First-principles data

r²SCAN run on La8Bi2AsP3Te2 in C2/m, #12 finished: volumetric mass density = 6.387 g cm⁻³, mean nearest-neighbor separation = 3.104 Å, lattice constant a = 15.40 Å, lattice constant b = 8.890 Å, cell length c = 9.022 Å, angle β between the conventional lattice vectors a and c = 124.7 deg
vdW-DF2 run on Ge2Si13As in P1, #1, middle impurity pair (remark: doubtful: it includes the strain energy of another functional's geometry) finished: pair interaction energy (negative = attractive) = -0.047 eV
GGA-PBEsol run on Y10Sn3As3 in P-62m, neutral Sn-on-As antisite, 32-atom cell finished: DOS within ~0.4 eV of EF = 0.726 states/eV per atom
HSE run on SrPdZnGa2 in I-4m2, #119 finished: calculated band gap = 0.00 eV
HSEsol run on LiCdBO3 in P-1, (110) surface, 8.8 Å film finished: electron affinity (EA) = 2.42 eV
SevenNet-l3i5 (machine-learned potential) run on K3Na3Nb8P5O35 in R32, #155, oxygen-site fluorine (site 6 of 7), 1 in every 35 substituted finished: substitution energy = 0.41 eV
GGA-PBEsol run on Cs2As3 in Fmmm, #69, neutral arsenic interstitial, 30-atom simulation cell, Cs-rich chemical potentials (remark: doubtful) finished: energy of formation = 1.76 eV
PET-MAD-S 1.6+D3(BJ) (machine-learned potential) run on LiGaS2 in I-42d, #122 finished: formation energy from the elements = -1.28 eV atom⁻¹
r²SCAN run on CaMg2PAs in P3m1, #156, neutral magnesium vacancy (next to 1 As and 3 P), relative to the pure elements, supercell of 30 atoms finished: energy of formation = 3.83 eV
LDA run on LaSeCl in Pnma, #62, (100)-oriented surface, 15.0 Å slab finished: calculated smallest direct gap = 1.237 eV
SevenNet-0 (machine-learned potential) run on Ta3Nb4Mn in P4/mmm, #123, (110)-oriented surface, 4.5 Å slab finished: surface energy σ = 2.29 J/m^2
GGA-PBEsol run on BaPd2P4 in I4/mmm, O substituting for P, 1 in 16 finished: substitution energy = -0.42 eV
GGA-PBEsol run on VO2 in I4/m, (101) surface, 8.1 Å film finished: work function Φ = 5.40 eV; vs experiment: VO2 (P21/c): work function = 4.81 eV
PBEsol+DMFT run on HfTi2Ga2 in P4/mbm, #127, (100)-oriented surface, 3.6 Å slab finished: long-time d-shell moment in the paramagnet (maximum over sites) = 0.381 μB, largest instantaneous d-shell magnetic moment = 1.712 μB, mass enhancement m*/m = 1.224
LDA run on BaTiO3 in Pm, neutral Ba vacancy, 30-atom cell, from the pure elements (remark: doubtful: it includes the strain energy of another functional's geometry) finished: energy of formation = 9.89 eV
HSE run on Mg4Ta3MnN8 in R-3m, #166, nitrogen-site carbon (next to 3 Mg and 3 Ta), 1 in every 16 substituted finished: DOS within ~0.4 eV of EF = 0.114 states/eV per atom, spin polarisation in the vicinity of the Fermi level = 6.60 %, total spin moment per cell = 9.496 μB, largest on-site spin moment = 4.248 μB
PET-OMat-S (machine-learned potential) run on Li2S in P6_3/mmc, #194, (11-20)-oriented surface, 3.9 Å slab finished: surface energy σ = 0.38 J/m^2
rev-vdW-DF2 run on Ag2CdSiSe2Te2 in C2, #5, silicon-site bismuth, 1 in every 4 substituted finished: calculated maximum gap around the Fermi energy = 0.262 eV, calculated energy gap between occupied and unoccupied states = 0.000 eV
HSE run on PtPdSi in Pnma, Au substituting for Pd, 1 in 8 finished: substitution energy = 1.47 eV
r2SCAN+D3(BJ) run on Zr2TaSeS4Te in Cm finished: calculated band gap = 0.00 eV
PET-OMat-S (machine-learned potential) run on WCr5 in C2/m, #12 finished: formation energy from the elements = 0.05 eV atom⁻¹
r2SCAN+SOC run on Ca2AuCuP2 in P-6m2, #187 (remark: doubtful: the average over energy may be far from the value at the Fermi level itself, and can even change the other way) finished: DOS within ~0.4 eV of EF = 0.220 states/eV per atom
r²SCAN run on Ti3NiS6 in P-31c, Co substituting for Ni, 1 in 4 finished: DOS within ~0.4 eV of EF = 0.461 states/eV per atom
PET-MAD-S 1.6 (machine-learned potential) run on ZrAgAl in P6_3/mmc, #194 finished: Hill-averaged shear modulus GH = 47.21 GPa, isotropic Young's modulus in the Voigt–Reuss–Hill (VRH) scheme = 123.0 GPa, elastic tensor component C11 = 188.6 GPa, elastic tensor component C12 = 67.91 GPa, elastic tensor component C13 = 81.89 GPa, elastic tensor component C33 = 115.4 GPa